Calculated properties

Sb2Se2Te, 2D form, +0.75% biaxial strain in its plane; PBEsol; directionally averaged hole effective mass (harmonic mean) 0.469 m0; E(ε) − E(0) 0.796 meV atom⁻¹; average in-plane stress (tensile positive) 0.632 N/m
GeSi2O6 (space group C222), +0.8% biaxial strain in the (010) plane; PBEsol (remark: doubtful); directionally averaged hole effective mass (harmonic mean) 2.795 m0
Pb2ZrTiO6 (space group P4/mmm), at 4.5 GPa; PBEsol; directionally averaged hole effective mass (harmonic mean) 0.422 m0
GeSi2N4 (space group P21/m), -1.6% biaxial strain in the (001) plane; GFN1-xTB (tight binding); directionally averaged hole effective mass (harmonic mean) 2.207 m0; E(ε) − E(0) 5.869 meV atom⁻¹; mean in-plane stress (negative in compression) -5.023 GPa
Sn2GeSiO8 (space group P2/m); r2SCAN+D3(BJ); directionally averaged hole effective mass (harmonic mean) 1.401 m0; polycrystalline shear modulus in the Voigt-Reuss-Hill approximation 129.0 GPa; VRH-averaged elastic modulus E 329.9 GPa; ν_VRH 0.279; polycrystalline P-wave velocity 8.150 km s⁻¹
Zn2MgBr6 (space group P-3m1); PBE (remark: doubtful); directionally averaged hole effective mass (harmonic mean) 1.096 m0
YSc2In2N5 (space group Imm2), +1% uniaxial strain along [100]; r2SCAN; directionally averaged hole effective mass (harmonic mean) 0.576 m0
CeOS (space group F-43m); r2SCAN; directionally averaged hole effective mass (harmonic mean) 1.233 m0
In2GaAlO6 (space group R3), +0.8% biaxial strain in the (0001) plane; PBE (remark: doubtful); directionally averaged hole effective mass (harmonic mean) 2.027 m0
GeSi7C8 (space group R3m); GFN1-xTB (tight binding); directionally averaged hole effective mass (harmonic mean) 0.849 m0
Cu2SnWO6 (space group R-3); r2SCAN (remark: doubtful); directionally averaged hole effective mass (harmonic mean) 4.126 m0
K2NiF4-type Sr2MnO4; PBEsol (remark: doubtful); directionally averaged hole effective mass (harmonic mean) 1.917 m0
Cu2ScAlO4 (space group C2/m), +1% uniaxial strain along [010]; r2SCAN (remark: doubtful); directionally averaged hole effective mass (harmonic mean) 4.773 m0
Hf2ZrSi3N8 (space group P1), -2% biaxial strain in the (010) plane; PBEsol; directionally averaged hole effective mass (harmonic mean) 1.472 m0; E(ε) − E(0) 9.374 meV atom⁻¹; mean in-plane stress (negative in compression) -6.670 GPa
LiCaSb (space group P4/nmm); PBEsol; directionally averaged hole effective mass (harmonic mean) 0.270 m0; polycrystalline shear modulus in the Voigt-Reuss-Hill approximation 28.33 GPa; VRH-averaged elastic modulus E 68.50 GPa; elastic stiffness c11 87.53 GPa; elastic stiffness c12 14.35 GPa
CaPbHf2O6 (space group P4mm); PBEsol (remark: doubtful); directionally averaged hole effective mass (harmonic mean) 1.691 m0